DFT results

Compound  Space group  Functional  dNN(Si–O) [Å]  dNN(Na–O) [Å]
Na2SiO3  Cmc21  r2SCAN meta-GGA  1.60  2.29